Compound; Space group; Case; Functional; Mobility of electrons in the photodiode [cm²/(V s)]; Mobility of holes in the photodiode [cm²/(V s)]
ordered Sn₀.₅Ge₀.₅Se₂; I-4; wavelength: 470, thickness: 500, diameter: 20, bias: 1.2, gap: HSE06, bands: semilocal; AMSET (on r2SCAN's bands); 102.8; 21.4